Calculations on P42/nmc tetragonal ZrO2, Sc on 6.25% of cation sites, compensating O vacancies on 1.56% of O sites (fully relaxed Zr30Sc2O63 supercell, one special quasi-random structure) with r2SCAN meta-GGA (remark: the same calculation in r2SCAN+rVV10 missed its lab check) yield an energy relative to the polar orthorhombic Pca2_1 phase of 15.8 meV per formula unit.
With HSE06 on r2SCAN+rVV10 geometries, we obtain for the nonpolar orthorhombic Pbcn polymorph of Hf0.5Zr0.5O2 in which Al occupies 3.12% of the metal positions and F occupies 1.56% of the anion positions (fully relaxed Zr16Hf15AlO63F supercell, one special quasi-random structure) (remark: not checked against measurements) an energy relative to the polar orthorhombic Pca2_1 phase of 13.0 meV per formula unit.
With DFT (PBEsol), we obtain for Lu/Ta-codoped ZrO2 in the antipolar Pbca phase, 6.25 cation% Lu and 6.25 cation% Ta (fully relaxed Zr28Lu2Ta2O64 supercell, one special quasi-random structure) (remark: not checked against measurements) an energy relative to the polar orthorhombic Pca2_1 phase of -11.7 meV per formula unit.
With DFT (PBEsol), we obtain for P42/nmc ZrO2 containing 6.25 cation% Y, 6.25 cation% Gd and compensating vacancies on 3.12% of O sites (fully relaxed Zr28Y2Gd2O62 supercell, one special quasi-random structure) (remark: the same calculation in r2SCAN+rVV10 missed its lab check; a more distorted form of the stress-free polar phase is lower) an energy relative to the polar orthorhombic Pca2_1 phase of -51.2 meV per formula unit.
Calculations on P42/nmc tetragonal HfO2, Ca on 9.38% of cation sites, compensating O vacancies on 4.69% of O sites (fully relaxed Hf29Ca3O61 supercell, one special quasi-random structure) with r2SCAN+rVV10 (remark: this method missed its lab check; the polar phase is strongly distorted; a more distorted form of the stress-free polar phase is lower; the tetragonal cell is distorted, and is tetragonal only on average; nearer to cubic than to tetragonal) yield an energy relative to the polar orthorhombic Pca2_1 phase of -54.2 meV per formula unit.
With r2SCAN meta-GGA, we obtain for Pbcn-phase ZrO2:Mo (Mo on 12.5% of cation sites) with compensating cation vacancies on 6.25% of cation sites (fully relaxed Zr26Mo4O64 supercell, one special quasi-random structure) (remark: not checked against measurements) an energy relative to the polar orthorhombic Pca2_1 phase of 10.9 meV per formula unit.
With DFT (PBEsol), we obtain for gallium and tantalum co-doped tetragonal-phase HfO2 (P42/nmc), at 12.5% and 12.5% of cation sites, respectively (fully relaxed Hf24Ga4Ta4O64 supercell, one special quasi-random structure) (remark: the same calculation in r2SCAN+rVV10 missed its lab check; the tetragonal cell is distorted, and is tetragonal only on average) an energy relative to the polar orthorhombic Pca2_1 phase of 4.1 meV per formula unit.
With r2SCAN meta-GGA, we obtain for P42/nmc tetragonal ZrO2, Pb on 6.25% of cation sites, compensating O vacancies on 3.12% of O sites (fully relaxed Zr30Pb2O62 supercell, one special quasi-random structure) (remark: the same calculation in r2SCAN+rVV10 missed its lab check) an energy relative to the polar orthorhombic Pca2_1 phase of 15.2 meV per formula unit.
Calculations on Lu/Ta-codoped HfO2 in the antipolar Pbca phase, 3.12 cation% Lu and 3.12 cation% Ta (fully relaxed Hf30LuTaO64 supercell, one special quasi-random structure) with DFT-LDA (remark: not checked against measurements) yield an energy relative to the polar orthorhombic Pca2_1 phase of -19.0 meV per formula unit.
With HSE06 on r2SCAN+rVV10 geometries, we obtain for antipolar ZrO2 (orthorhombic, Pbca, No. 61) with site occupancies of 3.12% Nb (cation) and 1.56% N (anion) (fully relaxed Zr31NbO63N supercell, one special quasi-random structure) (remark: not checked against measurements) an energy relative to the polar orthorhombic Pca2_1 phase of -4.4 meV per formula unit.
Calculations on lanthanum and tantalum co-doped tetragonal-phase HfO2 (P42/nmc), at 12.5% and 12.5% of cation sites, respectively (fully relaxed Hf24La4Ta4O64 supercell, one special quasi-random structure) with r2SCAN+rVV10 (remark: this method missed its lab check; the polar phase is strongly distorted; the tetragonal cell is distorted, and is tetragonal only on average) yield an energy relative to the polar orthorhombic Pca2_1 phase of 2.1 meV per formula unit.
Calculations on antipolar orthorhombic (Pbca) HfO2 with uncompensated vacancies on 1.56% of the O sites (stress-free, Hf32O63 cell) with r2SCAN meta-GGA (remark: not checked against measurements) yield an energy relative to the polar orthorhombic Pca2_1 phase of -16.4 meV per formula unit.